Simulation summary

Within DFT-r2SCAN, the (11-20) surface of Pt2Ga2Al (P-3m1) (12.7 Å film) is found to have a mean distance to the nearest neighbour of 2.516 Å, a distance between the film's outermost nuclei of 10.76 Å and a shortest distance between two atoms of 2.494 Å. Within DFT-r2SCAN, a (110)-oriented ScTi<sub>2</sub>Ru<sub>3</sub> surface (P4/mmm, no. 123) (film thickness 8.7 Å) is found to have a mean distance to the nearest neighbour of 2.580 Å, a distance between the film's outermost nuclei of 6.923 Å and a shortest distance between two atoms of 2.527 Å. Within DFT-PBEsol, the (11-20) surface of YFeGe2 (R-3m) (6.0 Å film) (remark: not the ground state) is found to have a mean distance to the nearest neighbour of 2.502 Å, a distance between the film's outermost nuclei of 4.273 Å and a shortest distance between two atoms of 2.379 Å. Within DFT-PBEsol, the (110) surface of MnRh5In4 (P4/mmm) (4.5 Å film) is found to have a mean distance to the nearest neighbour of 2.664 Å, a distance between the film's outermost nuclei of 2.683 Å and a shortest distance between two atoms of 2.478 Å. The (001) surface of ZrPdGe (Pnma) (15.4 Å film) was studied in DFT-r2SCAN, where its mean distance to the nearest neighbour equals 2.619 Å, its distance between the film's outermost nuclei equals 14.02 Å and its shortest distance between two atoms equals 2.512 Å. Within DFT-r2SCAN, a (001)-oriented Ta<sub>2</sub>WMo<sub>6</sub> surface (C2/m, no. 12) (film thickness 9.8 Å) is found to have a mean distance to the nearest neighbour of 2.591 Å, a distance between the film's outermost nuclei of 8.723 Å and a shortest distance between two atoms of 2.511 Å. Within DFT-r2SCAN, the (10-10) surface of YAgAl4Ge2 (R-3m) (4.9 Å film) is found to have a mean distance to the nearest neighbour of 2.587 Å, a distance between the film's outermost nuclei of 4.153 Å and a shortest distance between two atoms of 2.460 Å. a (110)-oriented anatase HfO<sub>2</sub> surface (film thickness 8.4 Å) was studied in DFT-r2SCAN, where its mean distance to the nearest neighbour equals 1.974 Å, its distance between the film's outermost nuclei equals 7.304 Å and its shortest distance between two atoms equals 1.923 Å. Within DFT-r2SCAN, a (11-20)-oriented BaSc<sub>2</sub>S<sub>3</sub> surface (P-3m1, no. 164) (film thickness 7.6 Å) is found to have a mean distance to the nearest neighbour of 2.621 Å, a distance between the film's outermost nuclei of 6.421 Å and a shortest distance between two atoms of 2.471 Å. a (111)-oriented Ti<sub>3</sub>In surface (Pm-3m, no. 221) (film thickness 11.9 Å) was studied in DFT-r2SCAN, where its mean distance to the nearest neighbour equals 2.861 Å, its distance between the film's outermost nuclei equals 9.965 Å and its shortest distance between two atoms equals 2.821 Å. The (11-20) surface of Cs2Y2S3Te (P3m1) (10.3 Å film) was studied in DFT-HSE06, where its mean distance to the nearest neighbour equals 2.879 Å, its distance between the film's outermost nuclei equals 10.11 Å and its shortest distance between two atoms equals 2.586 Å. a (100)-oriented ScPd<sub>2</sub>Cu surface (I4/mmm, no. 139) (film thickness 10.1 Å) was studied in DFT-r2SCAN, where its mean distance to the nearest neighbour equals 2.691 Å, its distance between the film's outermost nuclei equals 8.074 Å and its shortest distance between two atoms equals 2.667 Å. A (11-20) film of Zr4CSb2As (about 7 Å thick, with Sn for the outermost Sb) was studied in DFT-PBEsol, where its mean distance to the nearest neighbour equals 2.509 Å, its height between the outermost atoms equals 6.378 Å and its distance from a replaced site to the nearest atom of the rest of the film equals 2.880 Å. A (11-20)-oriented film of Ag<sub>3</sub>Al (thickness of about 9 Å, with substitution of the outermost Ag by Zn) was studied in DFT-PBEsol, where its mean distance to the nearest neighbour equals 2.651 Å, its height between the outermost atoms equals 7.070 Å and its distance from a replaced site to the nearest atom of the rest of the film equals 2.625 Å. Within DFT-r2SCAN, a (110)-oriented Co<sub>3</sub>Pt<sub>4</sub>Cu surface (P4/mmm, no. 123) (film thickness 3.8 Å) is found to have a mean distance to the nearest neighbour of 2.558 Å, a distance between the film's outermost nuclei of 1.881 Å and a shortest distance between two atoms of 2.542 Å. Within DFT-PBEsol, a (110)-oriented film of PtSi (thickness of about 8 Å, with substitution of the outermost Si by Ge) is found to have a mean distance to the nearest neighbour of 2.362 Å, a height between the outermost atoms of 7.481 Å and a distance from a replaced site to the nearest atom of the rest of the film of 2.397 Å.